r2SCAN meta-GGA predicts that AlCu₂ in I4/mmm has a reflectance (450 nm) of 49 %, a reflectance (550 nm) of 45 %, a reflectance (633 nm) of 68 % and a reflectance (650 nm) of 69 %.
r2SCAN meta-GGA predicts that Al₄Au₃CuSr₂ in P4̄m2 has a reflectance (450 nm) of 66 %, a reflectance (550 nm) of 65 %, a reflectance (633 nm) of 66 % and a reflectance (650 nm) of 66 %.
r2SCAN meta-GGA predicts that La2CoPd3Ge4 in P4mm has a reflectance (450 nm) of 43 %, a reflectance (550 nm) of 43 %, a reflectance (633 nm) of 47 % and a reflectance (650 nm) of 48 %.
r2SCAN meta-GGA gives V7W6 in R-3m a reflectance (450 nm) of 58 %, a reflectance (550 nm) of 59 %, a reflectance (633 nm) of 58 % and a reflectance (650 nm) of 58 %.
r2SCAN meta-GGA gives In₃Ag₁₂Cu in P4/mmm a reflectance (450 nm) of 65 %, a reflectance (550 nm) of 83 %, a reflectance (633 nm) of 88 % and a reflectance (650 nm) of 88 %.
r2SCAN meta-GGA predicts that Zr4AuGaC2 in P-6m2 has a reflectance (450 nm) of 45 %, a reflectance (550 nm) of 41 %, a reflectance (633 nm) of 46 % and a reflectance (650 nm) of 47 %.
r2SCAN meta-GGA gives Ga₄ZnLa in Cmcm a reflectance (450 nm) of 66 %, a reflectance (550 nm) of 68 %, a reflectance (633 nm) of 69 % and a reflectance (650 nm) of 70 %.
r2SCAN meta-GGA gives AgMg5Se6 in C2/m a reflectance (450 nm) of 17 %, a reflectance (550 nm) of 13 %, a reflectance (633 nm) of 11 % and a reflectance (650 nm) of 11 %.
r2SCAN meta-GGA gives SnIn₂Ni₃ in P6/mmm a reflectance (450 nm) of 40 %, a reflectance (550 nm) of 50 %, a reflectance (633 nm) of 63 % and a reflectance (650 nm) of 63 %.
r2SCAN meta-GGA gives ScNiRuIn in F-43m a reflectance (450 nm) of 50 %, a reflectance (550 nm) of 46 %, a reflectance (633 nm) of 47 % and a reflectance (650 nm) of 48 %.
r2SCAN meta-GGA gives Sn₂NiBa in Cmmm a reflectance (450 nm) of 38 %, a reflectance (550 nm) of 44 %, a reflectance (633 nm) of 47 % and a reflectance (650 nm) of 48 %.
r2SCAN meta-GGA predicts that Au₂AgBa₈N in Cmmm has a reflectance (450 nm) of 37 %, a reflectance (550 nm) of 46 %, a reflectance (633 nm) of 54 % and a reflectance (650 nm) of 55 %.
r2SCAN meta-GGA predicts that Hf2Zn3Al in Fmmm has a reflectance (450 nm) of 43 %, a reflectance (550 nm) of 46 %, a reflectance (633 nm) of 49 % and a reflectance (650 nm) of 49 %.
r2SCAN meta-GGA predicts that Al₃Pt₄Y in R3̄m has a reflectance (450 nm) of 59 %, a reflectance (550 nm) of 66 %, a reflectance (633 nm) of 68 % and a reflectance (650 nm) of 68 %.
r2SCAN meta-GGA gives Cu₃Pt₄Sb in I4/mmm a reflectance (450 nm) of 55 %, a reflectance (550 nm) of 54 %, a reflectance (633 nm) of 58 % and a reflectance (650 nm) of 58 %.
r2SCAN+U predicts that quadruple perovskite Mn₄Cu₃SmO₁₂ has a reflectance (450 nm) of 28 %, a reflectance (550 nm) of 22 %, a reflectance (633 nm) of 22 % and a reflectance (650 nm) of 23 %.
r2SCAN meta-GGA gives Y3Ir2PdSn3 in P-62m a reflectance (450 nm) of 42 %, a reflectance (550 nm) of 47 %, a reflectance (633 nm) of 49 % and a reflectance (650 nm) of 50 %.
r2SCAN meta-GGA gives Au₂Sr₂Ba in P4/mbm a reflectance (450 nm) of 41 %, a reflectance (550 nm) of 58 %, a reflectance (633 nm) of 62 % and a reflectance (650 nm) of 63 %.
r2SCAN meta-GGA predicts that Hf₂AgS₄ in Fd3̄m has a reflectance (450 nm) of 35 %, a reflectance (550 nm) of 25 %, a reflectance (633 nm) of 19 % and a reflectance (650 nm) of 18 %.
r2SCAN meta-GGA gives ZnRh₆V in P4/mmm a reflectance (450 nm) of 75 %, a reflectance (550 nm) of 76 %, a reflectance (633 nm) of 75 % and a reflectance (650 nm) of 74 %.
r2SCAN meta-GGA predicts that SnCu₆Si in Pmm2 has a reflectance (450 nm) of 58 %, a reflectance (550 nm) of 52 %, a reflectance (633 nm) of 41 % and a reflectance (650 nm) of 39 %.
r2SCAN meta-GGA gives Al₅Pt₃Sr₂ in Ibam a reflectance (450 nm) of 46 %, a reflectance (550 nm) of 54 %, a reflectance (633 nm) of 60 % and a reflectance (650 nm) of 61 %.
r2SCAN meta-GGA gives Hf₂CeN₄ in Cmcm a reflectance (450 nm) of 30 %, a reflectance (550 nm) of 41 %, a reflectance (633 nm) of 42 % and a reflectance (650 nm) of 42 %.
r2SCAN+rVV10 gives ZrAs₂Se in P4mm a reflectance (450 nm) of 45 %, a reflectance (550 nm) of 42 %, a reflectance (633 nm) of 52 % and a reflectance (650 nm) of 52 %.
r2SCAN meta-GGA predicts that CuPtPa in P6₃/mmc has a reflectance (450 nm) of 52 %, a reflectance (550 nm) of 49 %, a reflectance (633 nm) of 55 % and a reflectance (650 nm) of 55 %.
r2SCAN meta-GGA predicts that ZnAgPdSc in F4̄3m has a reflectance (450 nm) of 34 %, a reflectance (550 nm) of 33 %, a reflectance (633 nm) of 67 % and a reflectance (650 nm) of 73 %.
r2SCAN meta-GGA gives Au₂IrMg₃La₃ in P6̄2m a reflectance (450 nm) of 47 %, a reflectance (550 nm) of 55 %, a reflectance (633 nm) of 65 % and a reflectance (650 nm) of 64 %.
r2SCAN meta-GGA predicts that InMg₂La in F4̄3m has a reflectance (450 nm) of 69 %, a reflectance (550 nm) of 64 %, a reflectance (633 nm) of 60 % and a reflectance (650 nm) of 59 %.
r2SCAN meta-GGA gives In₂MgSr₂ in C2/m a reflectance (450 nm) of 48 %, a reflectance (550 nm) of 57 %, a reflectance (633 nm) of 58 % and a reflectance (650 nm) of 58 %.
r2SCAN meta-GGA predicts that Zr₂CSe in R3̄m has a reflectance (450 nm) of 33 %, a reflectance (550 nm) of 35 %, a reflectance (633 nm) of 42 % and a reflectance (650 nm) of 44 %.
r2SCAN meta-GGA gives AuGeS in Pca21 a reflectance (450 nm) of 43 %, a reflectance (550 nm) of 52 %, a reflectance (633 nm) of 53 % and a reflectance (650 nm) of 53 %.
r2SCAN meta-GGA predicts that Mg₄LaCa in Imm2 has a reflectance (450 nm) of 58 %, a reflectance (550 nm) of 67 %, a reflectance (633 nm) of 70 % and a reflectance (650 nm) of 71 %.